{"formula": "Pd4Al3", "sg": "Immm, No. 71", "xc": "HSE06", "lowest optical phonon at the zone centre (negative if imaginary) [cm⁻¹]": 51.85}
{"formula": "HfPdGe2", "sg": "P4/mmm", "xc": "SevenNet-0 (machine-learned potential)", "lowest optical phonon at the zone centre (negative if imaginary) [cm⁻¹]": 62.78}
{"formula": "Sc3S2", "sg": "R-3m, No. 166", "xc": "HSE06", "lowest optical phonon at the zone centre (negative if imaginary) [cm⁻¹]": 141.7}
{"formula": "In2Ga3Sb3As2", "sg": "R3m, No. 160", "xc": "MACE-MPA-0 (machine-learned potential)", "lowest optical phonon at the zone centre (negative if imaginary) [cm⁻¹]": 30.58}
{"formula": "Al5N2As3", "sg": "Imm2", "xc": "PBEsol", "lowest optical phonon at the zone centre (negative if imaginary) [cm⁻¹]": 85.98}
{"formula": "Au3AsTe4", "sg": "I-42m", "case": "+1.5% biaxial strain in the (001) plane", "xc": "r2SCAN", "lowest optical phonon at the zone centre (negative if imaginary) [cm⁻¹]": 22.71}
{"formula": "Ba2Bi", "sg": "I4/mmm, No. 139", "xc": "PET-MAD-S 1.6 (machine-learned potential)", "lowest optical phonon at the zone centre (negative if imaginary) [cm⁻¹]": 42.13}
{"formula": "CrSi2", "sg": "Fddd, No. 70", "case": "+3% biaxial strain parallel to (001)", "xc": "AM05", "lowest optical phonon at the zone centre (negative if imaginary) [cm⁻¹]": 169.1}
{"formula": "CoAsO4", "sg": "C2/m", "case": "-2.4% biaxial strain in the (100) plane", "xc": "rVV10", "lowest optical phonon at the zone centre (negative if imaginary) [cm⁻¹]": 219.4}
{"formula": "Ag5Mg", "sg": "R32", "xc": "PET-MAD-S 1.6 (machine-learned potential)", "lowest optical phonon at the zone centre (negative if imaginary) [cm⁻¹]": 68.72}
{"formula": "Ti2TaGe3", "sg": "Pmmm, No. 47", "xc": "HSE06", "lowest optical phonon at the zone centre (negative if imaginary) [cm⁻¹]": -112.6}
{"formula": "Cs3AgF6", "sg": "P-1, No. 2", "case": "at a pressure of 4 GPa", "xc": "PBEsol", "remark": "doubtful: the cells may be in different spin or electronic states, so their differences needn't come from the stated change", "lowest optical phonon at the zone centre (negative if imaginary) [cm⁻¹]": 54.01}
{"formula": "WCu2Ag", "sg": "P4/mmm, No. 123", "xc": "PET-MAD-S 1.6 (machine-learned potential)", "lowest optical phonon at the zone centre (negative if imaginary) [cm⁻¹]": 89.73}
{"formula": "TaNb3Se2", "sg": "P4mm, No. 99", "xc": "r2SCAN+D3(BJ)", "lowest optical phonon at the zone centre (negative if imaginary) [cm⁻¹]": 52.45}
{"formula": "Al4CO4", "sg": "Cmc21, No. 36", "case": "uniaxial strain ε = -1% along [010]", "xc": "r2SCAN+D3(BJ)-ATM", "lowest optical phonon at the zone centre (negative if imaginary) [cm⁻¹]": 159.2, "mean electronic relative permittivity": 3.147, "long-wavelength refractive index (mean over directions)": 1.774, "experiment": "unstrained Al4CO4 (orthorhombic): refractive index 1.985 (at 589 nm, least principal value)"}
{"formula": "Pt2Pd3", "sg": "I4/mmm", "case": "+0.5% biaxial strain in the (110) plane", "xc": "PBEsol", "lowest optical phonon at the zone centre (negative if imaginary) [cm⁻¹]": 64.94}